the study of adsorption in BEEF-vdW (on RPBE's structures) gives the (110) surface of NiSi2 (space group Fm-3m) (slab: large) a spread of the adsorption energy of S over BEEF-vdW's ensemble of 0.23 eV.